the tetragonal PdTa8(100) surface [I4/mmm] (9.6 Å film) was studied in HISS, where its computed electronic band gap equals 0.00 eV.
cubic ZnCuHfMg [F-43m] was studied in HISS, where its computed electronic band gap equals 0.00 eV.
the tetragonal CaSrTe4(100) surface [P4/nbm] (3.4 Å film) was studied in DFT-r2SCAN, where its computed electronic band gap equals 1.01 eV.
orthorhombic Sb2GeO5 [Cmc2_1] was studied in DFT-HSE06, where its computed electronic band gap equals 3.59 eV.
monoclinic AgPdLaCa [Pm] was studied in DFT-HSE06, where its computed electronic band gap equals 0.00 eV.
Within r2SCAN+rVV10, tetragonal Ir5Mo4Mg [P4/mmm] is found to have a computed electronic band gap of 0.00 eV.
Within DFT (LDA), hexagonal GaInFe6B [P-6] is found to have a computed electronic band gap of 0.00 eV.
monoclinic NiNbHfSi2 [C2/m] was studied in DFT-HSE06, where its computed electronic band gap equals 0.00 eV.